First-principles data

Task: estimate the hybrid DFT (HSE06) result for a pair made of a N substitutional on C and a vacancy on the Si sublattice in beta-SiC (3C polytype, charge 0, spin 3/2, about C3v symmetry, nucleus: C with 4 Si at 1.88 to 1.90 Å, 2.91 Å from the atom with the most spin, mean of 3 alike) (remark: a state with opposed spins is lower; not HSE06's ground state).
Answer: A_iso(¹³C) 6.28 MHz, dipolar part of the ¹³C hyperfine interaction, (A∥ − A_iso)/2 1.62 MHz, site spin magnetisation (Voronoi-cell integration) 0.043 electrons, net s-electron spin within the atom's projector augmented-wave sphere 0.003 electrons and local p-channel spin population (PAW-sphere projection) 0.024 electrons

Q: What does DD-PBE0 on HSE06 geometries give for a pair made of a substitutional N dopant and a vacancy in cubic diamond (C) (charge -2, spin 1/2, about Cs symmetry, nucleus: C with 4 C at 1.53 to 1.55 Å, 2.45 Å from the atom with the most spin, mean of 2 alike, the lower in isotropic coupling's size of 2 such)?
A: The A_iso(¹³C) is 21.0 MHz, the dipolar part of the ¹³C hyperfine interaction, (A∥ − A_iso)/2 is 2.56 MHz and the site spin magnetisation (Voronoi-cell integration) is 0.020 electrons.